Calculated properties

r2SCAN predicts that AlCo in P4/mmm, No. 123 (remark: doubtful) has a bare c-axis plasma frequency ωp,c of 3.892 eV.

LDA gives MoPtRh in I4mm, No. 107 (remark: doubtful) a bare c-axis plasma frequency ωp,c of 4.480 eV.